Crystal & Symmetry & Method & Remark & Result \\
\hline
monoclinic LiICl4 & C2/c, no. 15 & r2SCAN+D4 & without LO-TO splitting & top optical phonon 374 cm-1 \\
Ce3InN & Pm-3m & r2SCAN meta-GGA & the magnetic order is undecided & net moment 0.00 μB/atom \\